Simulation summary

According to r²SCAN+U, cubic YCu3Pt4O12 (space group Im-3) has an Y 4d PDOS per atom integrated over occupied states of 1.1, a centre of gravity of the occupied Y 4d states with respect to the Fermi energy of -5.13 eV, a Cu 3d PDOS per atom integrated over occupied states of 9.3, a centre of gravity of the occupied Cu 3d states with respect to the Fermi energy of -4.62 eV, a Pt 5d PDOS per atom integrated over occupied states of 7.7 and a centre of gravity of the occupied Pt 5d states with respect to the Fermi energy of -4.96 eV.

At the r²SCAN+rVV10 level, trigonal Tl2SnTeO6 (space group P-31c) shows an O 2p PDOS per atom integrated over occupied states of 5.0 and a mean energy of the filled oxygen 2p states measured from the valence band edge of -3.37 eV.

At the r2SCAN meta-GGA level, orthorhombic Au4InGeSb2 (space group Fmmm) shows a Sb 5p PDOS per atom integrated over occupied states of 3.4 and a centre of gravity of the occupied Sb 5p states with respect to the Fermi energy of -3.58 eV.

According to r²SCAN+rVV10, C14H11FN2OS (space group P-1) has a N 2p PDOS per atom integrated over occupied states of 3.5, a mean energy of the filled nitrogen 2p states measured from the valence band edge of -6.32 eV, a S 3p PDOS per atom integrated over occupied states of 4.4, a mean energy of the filled sulfur 3p states measured from the valence band edge of -1.35 eV, a F 2p PDOS per atom integrated over occupied states of 5.3 and a mean energy of the filled fluorine 2p states measured from the valence band edge of -6.20 eV.

According to r2SCAN meta-GGA, tetragonal Ca2RhAu (space group P4/mmm) has a Rh 4d PDOS per atom integrated over occupied states of 9.0, a centre of gravity of the occupied Rh 4d states with respect to the Fermi energy of -1.65 eV, an Au 5d PDOS per atom integrated over occupied states of 9.9 and a centre of gravity of the occupied Au 5d states with respect to the Fermi energy of -4.79 eV.

At the r2SCAN meta-GGA level, Rb2Pb(OH)6 (space group R-3) shows a Rb 4p PDOS per atom integrated over occupied states of 6.0, a mean energy of the filled rubidium 4p states measured from the valence band edge of -8.27 eV, a Pb 6s PDOS per atom integrated over occupied states of 1.0, a mean energy of the filled lead 6s states measured from the valence band edge of -6.82 eV, a Pb 6p PDOS per atom integrated over occupied states of 1.0 and a mean energy of the filled lead 6p states measured from the valence band edge of -3.26 eV.

At the r2SCAN meta-GGA level, antiperovskite Fe3SnN shows a Fe 3d PDOS per atom integrated over occupied states of 6.7, a centre of gravity of the occupied Fe 3d states with respect to the Fermi energy of -2.56 eV, a Sn 5s PDOS per atom integrated over occupied states of 1.5, a centre of gravity of the occupied Sn 5s states with respect to the Fermi energy of -8.68 eV, a Sn 5p PDOS per atom integrated over occupied states of 3.0 and a centre of gravity of the occupied Sn 5p states with respect to the Fermi energy of -4.31 eV.

At the r²SCAN+rVV10 level, triclinic C12H11Br2HgN9O (space group P-1) shows a Hg 5d PDOS per atom integrated over occupied states of 9.9, a mean energy of the filled mercury 5d states measured from the valence band edge of -4.90 eV, a C 2p PDOS per atom integrated over occupied states of 2.6, a mean energy of the filled carbon 2p states measured from the valence band edge of -4.62 eV, an O 2p PDOS per atom integrated over occupied states of 5.0 and a mean energy of the filled oxygen 2p states measured from the valence band edge of -2.64 eV.

At the r2SCAN meta-GGA level, orthorhombic La4Rh3Si (space group Pmm2) shows a Si 3p PDOS per atom integrated over occupied states of 2.9 and a centre of gravity of the occupied Si 3p states with respect to the Fermi energy of -2.23 eV.

According to r2SCAN meta-GGA, YPdCuZn (space group R3m) has a Zn 3d PDOS per atom integrated over occupied states of 10 and a centre of gravity of the occupied Zn 3d states with respect to the Fermi energy of -7.43 eV.

According to r2SCAN meta-GGA, monoclinic Y2Ir2Si2C (space group C2/m) has a C 2p PDOS per atom integrated over occupied states of 3.2 and a centre of gravity of the occupied C 2p states with respect to the Fermi energy of -5.43 eV.

At the r²SCAN+U+rVV10 level, In2TiBr2Cl4 (space group C2/m) shows a Cl 3p PDOS per atom integrated over occupied states of 5.4 and a mean energy of the filled chlorine 3p states measured from the valence band edge of -2.98 eV.

At the r2SCAN meta-GGA level, monoclinic Li5PaS5 (space group C2/m) shows a Pa 6d PDOS per atom integrated over occupied states of 2.9, a Pa 5f PDOS per atom integrated over occupied states of 1.7, a mean energy of the filled protactinium 5f states measured from the valence band edge of -1.15 eV, a S 3p PDOS per atom integrated over occupied states of 4.9 and a mean energy of the filled sulfur 3p states measured from the valence band edge of -1.64 eV.

At the r2SCAN meta-GGA level, orthorhombic Sc4As3Se (space group Cmmm) shows a Se 4p PDOS per atom integrated over occupied states of 4.8 and a centre of gravity of the occupied Se 4p states with respect to the Fermi energy of -4.78 eV.

According to r2SCAN meta-GGA, orthorhombic La2AgZn3 (space group Fmmm) has a Zn 3d PDOS per atom integrated over occupied states of 9.9 and a centre of gravity of the occupied Zn 3d states with respect to the Fermi energy of -7.32 eV.

At the r2SCAN meta-GGA level, orthorhombic Y3Ag2Sn (space group Cmmm) shows a Sn 5p PDOS per atom integrated over occupied states of 3.2 and a centre of gravity of the occupied Sn 5p states with respect to the Fermi energy of -2.43 eV.

According to r²SCAN+rVV10, monoclinic C15H17N3O2 (space group P2_1) has a N 2p PDOS per atom integrated over occupied states of 3.2 and a mean energy of the filled nitrogen 2p states measured from the valence band edge of -5.71 eV.

According to r2SCAN meta-GGA, trigonal CdPdTeO6 (space group P-31c) has a Te 5p PDOS per atom integrated over occupied states of 1.2, a mean energy of the filled tellurium 5p states measured from the valence band edge of -5.53 eV, an O 2p PDOS per atom integrated over occupied states of 5.0 and a mean energy of the filled oxygen 2p states measured from the valence band edge of -2.91 eV.

At the r2SCAN meta-GGA level, trigonal TlHgIrF6 (space group P-31c) shows an Ir 5d PDOS per atom integrated over occupied states of 6.9, a mean energy of the filled iridium 5d states measured from the valence band edge of -2.00 eV, a F 2p PDOS per atom integrated over occupied states of 5.6 and a mean energy of the filled fluorine 2p states measured from the valence band edge of -5.16 eV.

At the r²SCAN+rVV10 level, monoclinic SnCl4·3H2O (space group P2_1/c) shows a H 1s PDOS per atom integrated over occupied states of 0.4, a mean energy of the filled hydrogen 1s states measured from the valence band edge of -6.94 eV, a Cl 3p PDOS per atom integrated over occupied states of 5.4 and a mean energy of the filled chlorine 3p states measured from the valence band edge of -0.96 eV.

According to r2SCAN meta-GGA, LiBH3 (space group C2/m) has a B 2p PDOS per atom integrated over occupied states of 2.9, a mean energy of the filled boron 2p states measured from the valence band edge of -2.32 eV, a H 1s PDOS per atom integrated over occupied states of 1.0 and a mean energy of the filled hydrogen 1s states measured from the valence band edge of -3.94 eV.

At the r2SCAN meta-GGA level, tetragonal VPt12Ga3 (space group P4/mmm) shows a V 3d PDOS per atom integrated over occupied states of 3.7, a centre of gravity of the occupied V 3d states with respect to the Fermi energy of -2.42 eV, a Pt 5d PDOS per atom integrated over occupied states of 8.9, a centre of gravity of the occupied Pt 5d states with respect to the Fermi energy of -3.61 eV, a Ga 4s PDOS per atom integrated over occupied states of 1.3 and a centre of gravity of the occupied Ga 4s states with respect to the Fermi energy of -6.90 eV.

At the r2SCAN meta-GGA level, cubic BaTaF7 (space group Pa-3) shows a Ba 5p PDOS per atom integrated over occupied states of 6.0, a mean energy of the filled barium 5p states measured from the valence band edge of -8.23 eV, a Ta 5d PDOS per atom integrated over occupied states of 2.0, a mean energy of the filled tantalum 5d states measured from the valence band edge of -3.35 eV, a F 2p PDOS per atom integrated over occupied states of 5.6 and a mean energy of the filled fluorine 2p states measured from the valence band edge of -1.60 eV.

According to r2SCAN meta-GGA, La2IrPdSi4 (space group Amm2) has a Pd 4d PDOS per atom integrated over occupied states of 9.2, a centre of gravity of the occupied Pd 4d states with respect to the Fermi energy of -4.16 eV, a Si 3p PDOS per atom integrated over occupied states of 2.8 and a centre of gravity of the occupied Si 3p states with respect to the Fermi energy of -3.34 eV.

At the r²SCAN+rVV10 level, Rb2SrCl4 (space group Pbam) shows a Rb 4p PDOS per atom integrated over occupied states of 6.0, a mean energy of the filled rubidium 4p states measured from the valence band edge of -8.15 eV, a Cl 3p PDOS per atom integrated over occupied states of 5.8 and a mean energy of the filled chlorine 3p states measured from the valence band edge of -0.66 eV.

At the r2SCAN meta-GGA level, orthorhombic Cu14AuSn (space group Amm2) shows a Sn 5p PDOS per atom integrated over occupied states of 3.3 and a centre of gravity of the occupied Sn 5p states with respect to the Fermi energy of -4.64 eV.

According to r²SCAN+U, trigonal FeAmTeO6 (space group P-31c) has a Te 5s PDOS per atom integrated over occupied states of 0.7, a mean energy of the filled tellurium 5s states measured from the valence band edge of -10.78 eV, a Te 5p PDOS per atom integrated over occupied states of 1.2, a mean energy of the filled tellurium 5p states measured from the valence band edge of -6.83 eV, an O 2p PDOS per atom integrated over occupied states of 5.0 and a mean energy of the filled oxygen 2p states measured from the valence band edge of -4.05 eV.

According to r2SCAN meta-GGA, cubic Tl4Mg3SnF12 (space group Im-3m) has a Tl 6s PDOS per atom integrated over occupied states of 1.9, a mean energy of the filled thallium 6s states measured from the valence band edge of -3.19 eV, a Tl 6p PDOS per atom integrated over occupied states of 0.5, a mean energy of the filled thallium 6p states measured from the valence band edge of -4.26 eV, a Sn 5s PDOS per atom integrated over occupied states of 1.7 and a mean energy of the filled tin 5s states measured from the valence band edge of -3.04 eV.

According to r²SCAN+rVV10, monoclinic Ba6PTe2I3 (space group C2/m) has a Te 5p PDOS per atom integrated over occupied states of 5.4, a centre of gravity of the occupied Te 5p states with respect to the Fermi energy of -3.55 eV, an I 5p PDOS per atom integrated over occupied states of 5.7 and a centre of gravity of the occupied I 5p states with respect to the Fermi energy of -5.50 eV.

At the r2SCAN meta-GGA level, tetragonal Ti4NiSi (space group P4/mcc) shows a Ti 3d PDOS per atom integrated over occupied states of 2.9, a centre of gravity of the occupied Ti 3d states with respect to the Fermi energy of -1.34 eV, a Ni 3d PDOS per atom integrated over occupied states of 8.8, a centre of gravity of the occupied Ni 3d states with respect to the Fermi energy of -2.63 eV, a Si 3p PDOS per atom integrated over occupied states of 3.2 and a centre of gravity of the occupied Si 3p states with respect to the Fermi energy of -3.41 eV.

According to r2SCAN meta-GGA, YCoBN (space group P4/nmm) has an Y 4d PDOS per atom integrated over occupied states of 1.6, a centre of gravity of the occupied Y 4d states with respect to the Fermi energy of -3.85 eV, a Co 3d PDOS per atom integrated over occupied states of 7.9, a centre of gravity of the occupied Co 3d states with respect to the Fermi energy of -1.82 eV, a B 2p PDOS per atom integrated over occupied states of 2.3 and a centre of gravity of the occupied B 2p states with respect to the Fermi energy of -4.18 eV.

At the r²SCAN+rVV10 level, C17H18O3 (space group P-1) shows a C 2p PDOS per atom integrated over occupied states of 2.8, a mean energy of the filled carbon 2p states measured from the valence band edge of -4.61 eV, a H 1s PDOS per atom integrated over occupied states of 0.7, a mean energy of the filled hydrogen 1s states measured from the valence band edge of -5.21 eV, an O 2p PDOS per atom integrated over occupied states of 4.4 and a mean energy of the filled oxygen 2p states measured from the valence band edge of -3.71 eV.